Relaxed structures from a DFT study of Ba on Hf's site in HfZrO4 (P21)

They can include metastable forms and reference structures, such as a clean host or a free molecule. Learned potentials proposed many of the starting structures, and made any amorphous part.

A periodic cell (BaHf31O128Zr32, charge -2), relaxed in r2SCAN:
192
Lattice="10.1016 -10.1551 -0.0009 -10.1016 -10.1551 0.0009 -10.097 0 -10.5312" pbc="T T T"
Ba -18.9 -10.175 -10.481
Hf -13.965 -15.25 -10.361
Hf -8.925 -15.221 -10.363
Hf -8.92 -10.152 -10.363
Hf -3.878 -10.174 -10.36
Hf -13.971 -10.129 -10.385
Hf -8.91 -5.09 -10.354
Hf -13.974 -5.053 -10.349
O -7.905 -6.938 -9.856
O -7.871 -17.016 -9.835
O -12.963 -11.961 -9.838
O -7.907 -11.956 -9.832
O -2.894 -11.997 -9.84
O -12.939 -6.867 -9.843
O -2.85 -6.884 -9.828
O -7.87 -2.284 -9.747
O -10.29 -13.93 -9.332
O -5.25 -13.95 -9.331
O -10.277 -8.889 -9.33
O -5.248 -8.887 -9.332
O -15.286 -8.837 -9.332
O -10.321 -3.883 -9.333
O -5.238 -3.83 -9.327
O -15.362 -11.41 -9.163
O -5.2 -16.463 -9.11
O -10.257 -16.434 -9.14
O -10.287 -11.414 -9.138
O -5.255 -11.423 -9.12
O -0.378 -8.757 -9.149
O -10.287 -6.382 -9.135
O -5.222 -6.362 -9.126
O -0.302 -11.577 -9.04
O -12.991 -14.524 -8.609
O -7.936 -14.509 -8.605
O -2.892 -14.527 -8.601
O -7.94 -9.469 -8.598
O -2.948 -9.516 -8.575
O -12.977 -9.445 -8.616
O -8.016 -4.585 -8.515
O -7.805 -19.416 -8.396
Zr -13.979 -12.679 -8.081
Zr -8.917 -12.675 -8.067
Zr -3.868 -12.673 -8.058
Zr -13.962 -7.6 -8.072
Zr -8.903 -7.605 -8.072
Zr -3.844 -7.634 -8.062
Zr -8.931 -2.601 -8.052
Zr -8.926 -17.735 -8.048
Zr -11.28 -15.216 -7.74
Zr -6.237 -15.212 -7.715
Zr -16.304 -10.127 -7.704
Zr -11.277 -10.142 -7.745
Zr -6.224 -10.141 -7.729
Zr -1.154 -10.147 -7.742
Zr -11.28 -5.091 -7.745
Zr -6.229 -5.101 -7.731
O -12.256 -11.994 -7.203
O -7.207 -11.981 -7.179
O -7.167 -6.965 -7.193
O -12.24 -6.928 -7.202
O -2.146 -6.904 -7.197
O -7.223 -1.803 -7.174
O -7.217 -16.993 -7.133
O -2.199 -11.992 -7.144
O -9.917 -13.956 -6.668
O -4.869 -13.953 -6.66
O -14.943 -8.867 -6.65
O -9.91 -8.888 -6.7
O -4.859 -8.88 -6.655
O -4.873 -3.804 -6.677
O 0.234 -8.883 -6.609
O -9.938 -3.831 -6.649
O -9.911 -16.484 -6.456
O -4.837 -16.492 -6.464
O -14.932 -11.427 -6.471
O -9.892 -11.42 -6.491
O -4.856 -11.412 -6.466
O -9.893 -6.355 -6.467
O -4.842 -6.344 -6.466
O 0.189 -11.424 -6.448
O -7.254 -14.466 -5.95
O -2.2 -14.509 -5.968
O -12.3 -9.426 -5.972
O -2.187 -9.397 -5.98
O -7.256 -4.333 -5.965
O -2.204 -4.324 -5.97
O -7.231 -9.421 -5.946
O 2.916 -9.436 -5.863
Hf -11.278 -12.68 -5.453
Hf -6.235 -2.528 -5.456
Hf -6.222 -17.763 -5.426
Hf -6.216 -12.681 -5.428
Hf -1.173 -12.693 -5.44
Hf -11.268 -7.623 -5.446
Hf -6.21 -7.613 -5.433
Hf -1.151 -7.62 -5.438
Hf -8.922 -15.225 -5.088
Hf -3.868 -15.231 -5.097
Hf -8.918 -10.155 -5.107
Hf -3.847 -10.157 -5.108
Hf 1.187 -10.153 -5.096
Hf -13.986 -10.144 -5.097
Hf -8.935 -5.074 -5.097
Hf -3.876 -5.064 -5.105
O -2.841 -17.035 -4.571
O 2.194 -11.975 -4.564
O -2.835 -11.949 -4.556
O -7.897 -6.871 -4.587
O -2.825 -6.856 -4.587
O 2.208 -6.867 -4.552
O -2.849 -1.786 -4.567
O -7.892 -11.953 -4.545
O -5.245 -13.963 -4.065
O -0.202 -13.961 -4.062
O -10.272 -8.888 -4.146
O -5.218 -8.878 -4.064
O -0.187 -8.876 -4.051
O -5.262 -3.804 -4.084
O -0.203 -3.8 -4.065
O 4.855 -8.87 -4.048
O -5.221 -16.501 -3.868
O -0.189 -16.501 -3.864
O -10.303 -11.418 -3.941
O -5.207 -11.436 -3.887
O -0.177 -11.419 -3.859
O 4.854 -11.412 -3.879
O -5.229 -6.337 -3.877
O -0.17 -6.341 -3.86
O -2.912 -19.582 -3.36
O -2.85 -9.44 -3.377
O -7.946 -14.531 -3.332
O -2.887 -14.523 -3.348
O 2.144 -14.529 -3.347
O -7.949 -9.454 -3.314
O 2.139 -9.466 -3.315
O -2.901 -4.382 -3.341
Zr -3.87 -17.753 -2.792
Zr -8.946 -12.679 -2.805
Zr -3.855 -12.684 -2.804
Zr 1.178 -12.683 -2.801
Zr -8.919 -7.596 -2.821
Zr -3.828 -7.579 -2.822
Zr 1.186 -7.614 -2.789
Zr -3.907 -2.533 -2.808
Zr -6.237 -15.245 -2.477
Zr -1.184 -15.223 -2.454
Zr -11.333 -10.186 -2.523
Zr -6.152 -10.108 -2.484
Zr -1.169 -10.143 -2.464
Zr 3.865 -10.141 -2.466
Zr -6.24 -5.052 -2.478
Zr -1.174 -5.081 -2.466
O -2.204 -17.003 -1.901
O -2.143 -11.993 -1.933
O 2.886 -11.995 -1.931
O -7.26 -11.925 -1.857
O 2.918 -6.952 -1.946
O -2.119 -6.931 -1.93
O -7.214 -6.845 -1.935
O -2.307 -1.815 -1.889
O -10.141 -8.764 -1.606
O -4.86 -13.97 -1.414
O 0.178 -13.954 -1.4
O 0.206 -8.889 -1.396
O 5.238 -8.882 -1.403
O -4.613 -8.847 -1.419
O 0.209 -3.873 -1.392
O -4.876 -3.786 -1.4
O -0.004 -1.434 -1.409
O -4.857 -16.501 -1.199
O 0.201 -16.482 -1.194
O -4.829 -11.413 -1.24
O 0.208 -11.423 -1.201
O 5.198 -11.407 -1.196
O 0.211 -6.369 -1.193
O -4.826 -6.293 -1.224
O -6.867 -9.248 -0.837
O -2.205 -14.477 -0.692
O 2.853 -14.48 -0.704
O -2.126 -9.469 -0.668
O 2.864 -9.433 -0.69
O 7.882 -9.431 -0.681
O -2.203 -4.359 -0.71
O 2.902 -4.44 -0.702
Hf -1.179 -17.787 -0.172
Hf -6.2 -12.749 -0.196
Hf -1.176 -12.677 -0.171
Hf 3.869 -12.687 -0.166
Hf -1.16 -7.629 -0.16
Hf 3.886 -7.625 -0.173
Hf -6.162 -7.534 -0.182
Hf -1.202 -2.575 -0.163

A periodic cell (BaHf31O128Zr32), relaxed in r2SCAN:
192
Lattice="10.1016 -10.1551 -0.0009 -10.1016 -10.1551 0.0009 -10.097 0 -10.5312" pbc="T T T"
Hf -13.952 -15.269 -10.357
Hf -8.939 -15.202 -10.355
Hf -3.88 -10.157 -10.358
Hf -13.936 -5.014 -10.351
Hf -13.985 -10.212 -10.321
Hf -8.925 -10.143 -10.349
Hf -8.91 -5.086 -10.347
O -7.89 -17.048 -9.83
O -12.958 -11.97 -9.828
O -7.907 -11.952 -9.819
O -2.864 -11.967 -9.838
O -12.966 -6.857 -9.836
O -7.919 -6.933 -9.847
O -2.846 -6.884 -9.816
O -7.808 -2.198 -9.742
O -10.287 -13.924 -9.319
O -5.231 -13.935 -9.325
O -10.314 -8.883 -9.333
O -5.252 -8.884 -9.323
O -15.352 -8.829 -9.332
O -10.303 -3.837 -9.329
O -5.215 -3.838 -9.313
O -0.302 -8.769 -9.2
O -10.252 -16.43 -9.127
O -5.214 -16.433 -9.109
O -0.201 -11.488 -9.115
O -15.345 -11.423 -9.138
O -10.288 -11.41 -9.125
O -5.254 -11.413 -9.125
O -10.299 -6.361 -9.139
O -5.224 -6.366 -9.117
O -12.981 -14.529 -8.601
O -7.935 -14.507 -8.604
O -2.88 -14.513 -8.604
O -13.004 -9.455 -8.61
O -7.957 -9.461 -8.585
O -2.922 -9.493 -8.584
O -7.996 -4.551 -8.531
O -7.827 -19.45 -8.393
Zr -8.917 -12.671 -8.062
Zr -3.846 -12.656 -8.073
Zr -13.961 -7.601 -8.059
Zr -8.911 -7.589 -8.073
Zr -3.846 -7.633 -8.053
Zr -8.905 -2.556 -8.08
Zr -8.932 -17.74 -8.028
Zr -13.966 -12.704 -8.044
Zr -1.114 -10.139 -7.785
Zr -11.277 -15.214 -7.73
Zr -6.247 -15.194 -7.696
Zr -16.31 -10.131 -7.667
Zr -11.284 -10.132 -7.738
Zr -6.231 -10.134 -7.734
Zr -11.264 -5.06 -7.742
Zr -6.232 -5.107 -7.718
O -12.242 -11.99 -7.201
O -2.156 -11.986 -7.177
O -7.18 -6.96 -7.181
O -12.25 -6.915 -7.208
O -2.15 -6.891 -7.177
O -7.202 -1.805 -7.154
O -7.215 -16.983 -7.133
O -7.216 -11.972 -7.144
O -9.917 -13.952 -6.659
O -4.86 -13.948 -6.661
O -9.917 -8.876 -6.691
O -4.868 -8.885 -6.658
O -9.912 -3.809 -6.654
O -4.868 -3.809 -6.661
O -14.943 -8.862 -6.638
O 0.227 -8.865 -6.608
O -4.842 -16.486 -6.468
O -14.919 -11.43 -6.452
O -9.876 -11.413 -6.469
O -4.829 -11.408 -6.502
O 0.212 -11.403 -6.467
O -9.895 -6.338 -6.472
O -9.911 -16.483 -6.448
O -4.845 -6.348 -6.449
O -2.189 -14.497 -5.968
O -12.3 -9.419 -5.976
O -2.171 -9.382 -5.988
O -7.245 -4.335 -5.952
O -2.21 -4.32 -5.957
O -7.273 -14.434 -5.95
O -7.247 -9.41 -5.92
O 2.911 -9.422 -5.856
Hf -11.289 -12.68 -5.452
Hf -6.169 -12.709 -5.478
Hf -1.144 -12.675 -5.453
Hf -11.285 -7.596 -5.452
Hf -6.216 -17.758 -5.41
Hf -6.216 -7.619 -5.424
Hf -1.148 -7.615 -5.44
Hf -6.231 -2.528 -5.437
Hf -8.927 -15.237 -5.079
Hf -3.855 -15.243 -5.096
Hf -3.805 -10.151 -5.143
Hf -13.982 -10.139 -5.08
Hf -8.974 -10.098 -5.12
Hf 1.186 -10.145 -5.086
Hf -3.889 -5.052 -5.101
Hf -8.937 -5.048 -5.105
O -2.855 -17.04 -4.571
O 2.202 -11.962 -4.55
O -7.901 -6.86 -4.57
O -2.854 -6.873 -4.564
O -2.837 -1.78 -4.556
O -2.773 -11.921 -4.549
O 2.206 -6.856 -4.538
O -7.683 -11.74 -4.376
O -5.24 -13.99 -4.068
O -0.191 -13.93 -4.056
O -10.309 -8.856 -4.134
O -5.24 -8.935 -4.068
O -5.261 -3.811 -4.066
O -0.203 -3.793 -4.059
O -5.098 -11.526 -3.992
O -0.201 -8.869 -4.045
O 4.85 -8.878 -4.038
O -5.22 -16.514 -3.859
O -0.212 -16.459 -3.879
O -10.262 -11.413 -3.942
O -0.161 -11.395 -3.855
O 4.864 -11.417 -3.864
O -5.243 -6.36 -3.862
O -0.183 -6.333 -3.856
O -2.873 -14.531 -3.35
O -2.885 -9.416 -3.361
O -2.908 -19.583 -3.349
O -7.941 -14.493 -3.345
O 2.138 -14.531 -3.33
O 2.128 -9.458 -3.299
O -2.903 -4.383 -3.338
O -8.04 -9.398 -3.245
Zr -6.396 -10.495 -2.889
Zr -3.831 -7.585 -2.877
Zr -3.868 -17.758 -2.775
Zr -9.008 -12.705 -2.794
Zr -3.795 -12.722 -2.787
Zr 1.182 -12.666 -2.797
Zr 1.172 -7.614 -2.776
Zr -8.951 -7.513 -2.82
Zr -3.887 -2.525 -2.79
Zr -6.239 -15.256 -2.48
Zr -11.317 -10.156 -2.499
Zr -1.173 -10.135 -2.469
Zr 3.862 -10.144 -2.461
Zr -1.192 -5.076 -2.454
Zr -6.251 -5.047 -2.466
Zr -1.178 -15.201 -2.439
O -2.202 -16.983 -1.898
O -2.12 -11.983 -1.92
O 2.892 -12.002 -1.915
O -7.24 -6.85 -1.864
O -2.164 -6.909 -1.93
O 2.897 -6.943 -1.934
O -2.246 -1.816 -1.901
O -7.305 -11.989 -1.808
O -10.116 -8.735 -1.581
O -4.846 -14.005 -1.42
O 0.195 -13.933 -1.374
O -10.033 -11.51 -1.371
O 0.152 -8.881 -1.384
O 5.225 -8.885 -1.393
O -4.873 -3.787 -1.396
O 0.202 -3.841 -1.387
O -4.846 -11.446 -1.301
O -4.822 -8.907 -1.289
O -4.864 -16.515 -1.189
O 0.191 -16.455 -1.189
O 0.202 -11.399 -1.191
O 5.218 -11.41 -1.191
O -6.261 -9.222 -1.165
O 0.186 -6.354 -1.189
O -4.812 -6.297 -1.218
O -2.205 -14.454 -0.69
O 2.875 -14.509 -0.672
O -2.275 -9.392 -0.723
O 2.846 -9.426 -0.686
O 7.876 -9.411 -0.695
O 2.903 -4.44 -0.696
O -2.185 -4.325 -0.705
Hf -1.171 -17.788 -0.161
Hf -6.155 -12.789 -0.18
Hf -1.154 -12.674 -0.156
Hf 3.878 -12.682 -0.156
Hf -1.191 -7.61 -0.161
Hf 3.878 -7.624 -0.165
Hf -1.153 -2.51 -0.157
Ba -8.549 -10.061 -0.081
Hf -6.14 -7.377 -0.089

A periodic cell (BaHf31O128Zr32, charge +2), relaxed in r2SCAN with forces of up to 0.11 eV/Å left:
192
Lattice="10.1016 -10.1551 -0.0009 -10.1016 -10.1551 0.0009 -10.097 0 -10.5312" pbc="T T T"
Hf -13.962 -15.259 -10.355
Hf -8.91 -15.265 -10.362
Hf -3.897 -10.137 -10.356
Hf -13.941 -5.013 -10.354
Hf -8.937 -5.021 -10.358
Hf -13.952 -10.225 -10.322
Hf -8.926 -10.137 -10.344
O -7.87 -17.093 -9.821
O -12.95 -11.993 -9.831
O -7.904 -11.95 -9.815
O -2.844 -11.946 -9.836
O -7.934 -6.88 -9.849
O -2.864 -6.892 -9.819
O -12.96 -6.848 -9.845
O -7.863 -2.151 -9.715
O -10.29 -14.028 -9.333
O -5.23 -13.927 -9.321
O -0.31 -10.61 -9.347
O -0.329 -9.094 -9.278
O -5.27 -8.871 -9.319
O -15.368 -8.84 -9.337
O -10.308 -8.845 -9.321
O -5.232 -3.835 -9.3
O -10.301 -3.53 -9.288
O -10.309 -6.239 -9.154
O -10.273 -16.672 -9.13
O -5.195 -16.427 -9.115
O -15.341 -11.422 -9.143
O -10.289 -11.436 -9.131
O -5.253 -11.409 -9.13
O -5.239 -6.355 -9.12
O -12.984 -14.553 -8.595
O -7.935 -14.548 -8.604
O -2.875 -14.491 -8.621
O -13.002 -9.452 -8.606
O -2.958 -9.479 -8.557
O -7.956 -9.432 -8.587
O -8.005 -4.533 -8.519
O -7.848 -19.513 -8.412
Zr -8.914 -12.701 -8.066
Zr -3.86 -12.648 -8.087
Zr -13.939 -7.595 -8.059
Zr -8.919 -7.55 -8.081
Zr -3.872 -7.614 -8.054
Zr -8.827 -17.794 -7.977
Zr -13.955 -12.706 -8.045
Zr -8.747 -2.632 -7.967
Zr -11.272 -15.277 -7.746
Zr -6.218 -15.183 -7.704
Zr -16.268 -10.108 -7.678
Zr -11.271 -10.134 -7.738
Zr -6.244 -10.125 -7.729
Zr -6.208 -5.107 -7.707
Zr -11.279 -5.011 -7.721
Zr -1.282 -10.108 -7.552
O -12.238 -11.989 -7.207
O -7.22 -11.98 -7.154
O -2.13 -11.975 -7.184
O -12.25 -6.874 -7.208
O -7.185 -6.946 -7.174
O -2.143 -6.94 -7.17
O -7.19 -16.994 -7.143
O -7.132 -1.79 -7.143
O -9.923 -13.968 -6.679
O -4.846 -13.939 -6.668
O -9.908 -8.868 -6.693
O -4.876 -8.878 -6.646
O 0.185 -8.863 -6.603
O -14.93 -8.847 -6.635
O -9.909 -3.818 -6.622
O -4.858 -3.805 -6.648
O -9.884 -16.485 -6.451
O -4.842 -16.474 -6.466
O -14.899 -11.414 -6.46
O -9.872 -11.418 -6.476
O -4.825 -11.408 -6.508
O 0.222 -11.418 -6.508
O -9.894 -6.33 -6.48
O -4.847 -6.339 -6.456
O -2.192 -14.477 -5.957
O -7.259 -14.438 -5.965
O -12.29 -9.406 -5.988
O -2.191 -4.354 -5.983
O -7.268 -4.287 -5.981
O -7.241 -9.417 -5.908
O 2.898 -9.393 -5.887
O -2.22 -9.341 -5.887
Hf -11.287 -12.694 -5.471
Hf -6.168 -12.715 -5.487
Hf -11.281 -7.588 -5.457
Hf -6.196 -17.753 -5.394
Hf -1.132 -12.688 -5.419
Hf -6.219 -7.62 -5.424
Hf -1.123 -7.572 -5.404
Hf -6.194 -2.513 -5.412
Hf -8.91 -15.226 -5.088
Hf -3.855 -15.24 -5.087
Hf -3.86 -10.155 -5.098
Hf -13.959 -10.138 -5.089
Hf -8.977 -10.099 -5.132
Hf 1.201 -10.147 -5.082
Hf -8.93 -5.054 -5.097
Hf -3.874 -5.053 -5.101
O -2.854 -17.037 -4.568
O 2.208 -11.954 -4.564
O -2.773 -11.921 -4.551
O -7.898 -6.855 -4.565
O -2.836 -6.847 -4.554
O -2.847 -1.797 -4.581
O 2.216 -6.85 -4.548
O -7.683 -11.745 -4.379
O -5.24 -13.991 -4.066
O -10.307 -8.854 -4.136
O -5.257 -3.815 -4.063
O -0.194 -3.793 -4.072
O -0.188 -13.935 -4.04
O -5.102 -11.538 -3.996
O -10.264 -11.415 -3.954
O -5.252 -8.938 -4.047
O -0.193 -8.868 -4.042
O 4.856 -8.88 -4.039
O -5.218 -16.512 -3.853
O -0.212 -16.459 -3.884
O -0.156 -11.399 -3.867
O 4.862 -11.414 -3.869
O -5.243 -6.363 -3.869
O -0.166 -6.333 -3.863
O -2.9 -19.582 -3.359
O -7.935 -14.487 -3.346
O -2.874 -14.53 -3.34
O 2.148 -14.521 -3.338
O 2.14 -9.456 -3.313
O -2.895 -9.425 -3.335
O -2.896 -4.371 -3.348
O -8.047 -9.406 -3.232
Zr -6.396 -10.506 -2.908
Zr -3.823 -7.582 -2.877
Zr -3.88 -17.768 -2.781
Zr -9.003 -12.702 -2.81
Zr -3.79 -12.724 -2.774
Zr 1.19 -12.662 -2.79
Zr 1.189 -7.614 -2.772
Zr -8.953 -7.512 -2.828
Zr -3.91 -2.528 -2.811
Zr -6.234 -15.244 -2.476
Zr -11.297 -10.147 -2.524
Zr -1.172 -10.135 -2.462
Zr 3.864 -10.138 -2.454
Zr -6.252 -5.051 -2.471
Zr -1.184 -5.09 -2.492
Zr -1.167 -15.19 -2.443
O -2.251 -1.801 -1.957
O -2.199 -16.994 -1.897
O -2.111 -11.995 -1.912
O 2.901 -11.999 -1.917
O -2.151 -6.907 -1.934
O 2.906 -6.932 -1.938
O -7.303 -11.992 -1.802
O -7.26 -6.834 -1.847
O -10.108 -8.744 -1.573
O -4.859 -13.988 -1.399
O 0.207 -13.94 -1.377
O -10.015 -11.505 -1.37
O 0.165 -8.874 -1.385
O 5.212 -8.877 -1.389
O -4.879 -3.784 -1.395
O 0.179 -3.841 -1.403
O -4.861 -11.439 -1.295
O -6.148 -9.144 -1.269
O -4.7 -8.888 -1.272
O -4.864 -16.506 -1.189
O 0.175 -16.461 -1.2
O 0.21 -11.402 -1.193
O 5.228 -11.405 -1.191
O -4.809 -6.288 -1.232
O 0.2 -6.335 -1.192
O -2.206 -14.469 -0.697
O 2.868 -14.514 -0.666
O -2.228 -9.405 -0.702
O 2.836 -9.415 -0.69
O 7.846 -9.398 -0.724
O 2.883 -4.416 -0.686
O -2.191 -4.306 -0.73
Hf -1.236 -2.522 -0.289
Hf -1.234 -17.79 -0.244
Hf -6.168 -12.776 -0.161
Hf -1.138 -12.7 -0.157
Hf 3.872 -12.676 -0.161
Ba -8.38 -10.017 -0.209
Hf -1.18 -7.597 -0.17
Hf 3.859 -7.606 -0.161
Hf -6.111 -7.373 -0.095

A periodic cell (BaHf31O128Zr32, charge +4), relaxed in r2SCAN:
192
Lattice="10.1016 -10.1551 -0.0009 -10.1016 -10.1551 0.0009 -10.097 0 -10.5312" pbc="T T T"
Ba -18.487 -9.919 -10.45
Hf -11.603 -2.878 -10.498
Hf -13.95 -15.294 -10.394
Hf -8.952 -15.228 -10.384
Hf -13.935 -10.275 -10.356
Hf -8.948 -10.153 -10.353
Hf -3.945 -10.122 -10.367
Hf -14.032 -5.085 -10.358
Hf -8.913 -5.1 -10.37
O -7.928 -6.9 -9.86
O -7.923 -17.215 -9.768
O -12.896 -11.994 -9.832
O -7.922 -11.972 -9.834
O -2.961 -11.88 -9.812
O -12.994 -6.887 -9.833
O -2.843 -6.89 -9.823
O -7.681 -2.021 -9.618
O -15.52 -8.956 -9.357
O -5.216 -3.876 -9.357
O -5.23 -13.954 -9.306
O -10.289 -13.944 -9.346
O -10.351 -8.887 -9.335
O -5.29 -8.88 -9.337
O -10.217 -3.837 -9.305
O -0.243 -8.776 -9.151
O -10.314 -6.356 -9.163
O -5.221 -16.478 -9.11
O -10.268 -16.425 -9.121
O -15.206 -11.523 -9.128
O -10.267 -11.416 -9.081
O -5.312 -11.411 -9.126
O -0.095 -11.438 -9.063
O -5.233 -6.377 -9.135
O -2.701 -14.305 -8.847
O -12.986 -14.569 -8.642
O -7.956 -14.547 -8.627
O -13.075 -9.484 -8.605
O -7.97 -9.441 -8.619
O -2.935 -9.446 -8.605
O -7.939 -4.511 -8.588
Zr -8.911 -12.694 -8.059
Zr -3.898 -12.615 -8.07
Zr -13.943 -7.635 -8.059
Zr -8.936 -7.61 -8.075
Zr -3.878 -7.618 -8.056
Zr -13.883 -12.805 -8.042
Zr -8.773 -2.623 -8.021
Zr -9.031 -17.633 -7.94
O -7.791 -19.482 -7.713
Zr -11.294 -15.206 -7.748
Zr -6.258 -15.185 -7.714
Zr -16.052 -10.319 -7.727
Zr -11.293 -10.146 -7.723
Zr -6.272 -10.126 -7.722
Zr -1.205 -10.062 -7.727
Zr -11.242 -5.063 -7.747
Zr -6.214 -5.13 -7.732
O -12.236 -11.995 -7.18
O -2.167 -11.935 -7.21
O -7.215 -6.95 -7.181
O -12.298 -6.861 -7.217
O -2.171 -6.884 -7.173
O -7.263 -16.937 -7.119
O -7.25 -11.96 -7.13
O -7.117 -1.822 -7.113
O -9.928 -13.966 -6.69
O -4.843 -13.96 -6.69
O -9.936 -8.893 -6.686
O -4.898 -8.887 -6.666
O -9.912 -3.834 -6.661
O -4.88 -3.832 -6.663
O -15.002 -8.884 -6.646
O 0.137 -8.829 -6.562
O -9.96 -16.459 -6.454
O -4.859 -16.487 -6.481
O -4.853 -11.412 -6.506
O 0.206 -11.415 -6.531
O -4.87 -6.36 -6.452
O -9.921 -6.348 -6.486
O -14.864 -11.458 -6.419
O -9.933 -11.428 -6.325
O 2.663 -9.374 -6.264
O -2.22 -14.475 -6.051
O -7.269 -14.414 -5.989
O -12.354 -9.364 -6.012
O -2.217 -9.366 -5.982
O -7.277 -4.312 -5.973
O -2.256 -4.278 -6.007
O -7.294 -9.414 -5.91
Hf -6.163 -12.711 -5.483
Hf -1.171 -12.701 -5.496
Hf -11.292 -7.608 -5.455
Hf -6.187 -17.685 -5.435
Hf -11.306 -12.73 -5.424
Hf -6.255 -7.631 -5.421
Hf -1.204 -7.593 -5.415
Hf -6.237 -2.567 -5.391
Hf -8.904 -15.244 -5.141
Hf -3.846 -15.236 -5.118
Hf -3.843 -10.163 -5.133
Hf -13.971 -10.129 -5.07
Hf -8.945 -5.072 -5.099
Hf -3.917 -5.066 -5.108
Hf 1.017 -10.181 -5.049
Hf -8.976 -10.125 -5.038
O -2.868 -17.037 -4.582
O -2.792 -11.953 -4.582
O 2.207 -11.901 -4.56
O 2.208 -6.858 -4.576
O -2.87 -6.83 -4.556
O -7.922 -6.855 -4.547
O -2.724 -1.673 -4.461
O -7.641 -11.759 -4.348
O -5.243 -14.009 -4.09
O -0.205 -13.944 -4.074
O -10.366 -8.893 -4.119
O -5.255 -8.944 -4.071
O 4.793 -8.904 -4.123
O -0.151 -3.815 -4.111
O -5.095 -11.536 -3.98
O -0.264 -8.876 -4.015
O -5.229 -3.812 -4.042
O -5.234 -16.524 -3.891
O -0.224 -16.485 -3.879
O -0.203 -11.406 -3.885
O 4.91 -11.442 -3.855
O -5.266 -6.362 -3.866
O -0.17 -6.348 -3.894
O -10.108 -11.416 -3.573
O 2.176 -9.404 -3.496
O -7.901 -14.526 -3.417
O -2.87 -14.541 -3.385
O 2.157 -14.492 -3.36
O -2.907 -9.436 -3.373
O -2.855 -4.314 -3.41
O -2.931 -19.55 -3.345
O -8.01 -9.355 -3.255
Zr -6.411 -10.506 -2.895
Zr -3.856 -7.606 -2.881
Zr -3.875 -17.745 -2.78
Zr -8.875 -12.869 -2.769
Zr -3.784 -12.74 -2.807
Zr 1.169 -12.682 -2.815
Zr -8.982 -7.553 -2.808
Zr 1.172 -7.61 -2.806
Zr -3.842 -2.527 -2.768
Zr -6.201 -15.274 -2.493
Zr -1.187 -15.228 -2.451
Zr -11.425 -10.156 -2.459
Zr 3.839 -10.171 -2.498
Zr -6.265 -5.051 -2.473
Zr -1.193 -5.097 -2.538
Zr -1.212 -10.12 -2.447
O -2.147 -6.971 -1.976
O -2.222 -16.997 -1.9
O -2.151 -11.966 -1.921
O 2.884 -12.015 -1.93
O 2.868 -6.901 -1.942
O -7.315 -6.816 -1.818
O -2.109 -1.873 -1.812
O -7.465 -11.833 -1.694
O -10.086 -8.87 -1.53
O -4.86 -14.018 -1.445
O 0.217 -13.978 -1.396
O 0.17 -8.87 -1.394
O 5.174 -8.887 -1.447
O -4.861 -3.797 -1.393
O 0.077 -3.721 -1.4
O -4.918 -11.465 -1.295
O -6.17 -9.116 -1.306
O -4.714 -8.914 -1.266
O -4.893 -16.523 -1.208
O 0.15 -16.517 -1.173
O 0.192 -11.413 -1.212
O 5.229 -11.414 -1.206
O -4.846 -6.32 -1.247
O 0.182 -6.306 -1.232
O 2.803 -9.429 -0.755
O -2.284 -4.534 -0.826
O 2.795 -4.302 -0.801
O 2.888 -14.538 -0.656
O -2.214 -14.448 -0.729
O -2.239 -9.411 -0.703
O 7.797 -9.36 -0.719
Hf -1.19 -17.835 -0.151
Hf -6.162 -12.798 -0.183
Hf -1.133 -12.698 -0.178
Hf 3.863 -12.685 -0.163
Hf -1.187 -7.596 -0.186
Hf 3.84 -7.645 -0.186
Hf -6.171 -7.391 -0.104
O -0.21 -1.294 -0.001
